First-principles data

## RbHgBr3 (C2/m), (110) surface, 8.3 Å film
HSE06 results
CBM depth below vacuum: 3.69 eV

## tetragonal Ti6CN2 (P42/mnm), (001) face, thickness t = 13.7 Å
HSE06 results
remark: doubtful: it includes the strain energy of another functional's geometry
surface energy σ: 2.88 J m-2

## Ni2GeO4 (Fd-3m), Zn substituting for Ge, 1 in 4
PBEsol results
net spin magnetisation per cell: 14 Bohr magnetons
maximum local spin moment: 1.469 Bohr magnetons

## tetragonal Y2CoPtC (P4/mmm), point defect Cu_Co, on 1 of 6 sublattice sites
r2SCAN results
D(E) averaged from about 0.4 eV below to about 0.4 eV above EF: 0.455 states/eV per atom

## monoclinic Ga2Al5P5As2 (Cm)
HSE06 results
computed largest spacing between adjacent energy levels near the Fermi level: 2.039 eV
computed E_LUMO − E_HOMO: 2.039 eV

## triclinic Li2SiGe3As6 (P1)
r2SCAN results
volumetric mass density: 4.340 g/cc
mean nearest-neighbor separation: 2.387 angstrom
lattice constant a: 6.911 angstrom
unit-cell edge length b: 6.921 angstrom
unit cell dimension c: 7.010 angstrom
average distance between Ge and its 4 nearest neighbours: 2.450 angstrom

## monoclinic Ag2Sn3Se8 (C2/m), (110) face, thickness t = 13.0 Å
LDA results
computed lowest direct band-gap energy E_dir: 0.533 eV

## tetragonal In2GaTe2Se (I4mm), neutral point defect Va_Te (next to 4 Ga and 2 In), periodic cell with 30 atoms
r2SCAN results
D(E) averaged from about 0.4 eV below to about 0.4 eV above EF: 0.305 states/eV per atom

## hexagonal V4AlC2P (P-6m2)
PBEsol+DMFT results
maximum long-time d-shell magnetic moment in the paramagnetic phase: 0.107 Bohr magnetons
largest instantaneous d-shell magnetic moment: 1.779 Bohr magnetons
quasiparticle mass renormalisation: 1.196

## cubic IrCoCuAl (F-43m)
HSE06 results
net magnetic moment μ: 0.43 μ_B/atom

## tetragonal K3VO4 (I-42m), (100) face, thickness t = 13.9 Å
BLYP results
CBM depth below vacuum: 1.21 eV

## monoclinic GeSSe (P21/c), free-standing 2D crystal, layer count 1
SCAN+rVV10 results
remark: doubtful: it includes the strain energy of another functional's geometry
ΔHf: -0.28 eV per atom

## PtPdSi (Pnma), neutral Pd-on-Pt antisite, 24-atom cell
r2SCAN results
D(E) averaged from about 0.4 eV below to about 0.4 eV above EF: 0.179 states/eV per atom

## trigonal HfMoAs (P31m), point defect Sn_As (9-fold site), on 1 of 9 sublattice sites
HSE06 results
D(E) averaged from about 0.4 eV below to about 0.4 eV above EF: 0.371 states/eV per atom

## YPd6Zn5 (Cmmm), (010) surface, 18.5 Å film
SOGGA results
D(E) averaged from about 0.2 eV below to about 0.2 eV above EF: 0.424 states/eV per atom

## orthorhombic SrMg4Ga2 (Cmmm), (100) face, thickness t = 6.8 Å
r2SCAN results
mean nearest-neighbor separation: 2.784 angstrom
film thickness measured between the outermost atomic centers: 4.697 angstrom
shortest interatomic distance: 2.476 angstrom